First-principles data

Calculations on YScSi2O7 (space group C2) (-0.8% biaxial strain in the (100) plane) with HSEsol yield a theoretical smallest direct gap of 6.689 eV.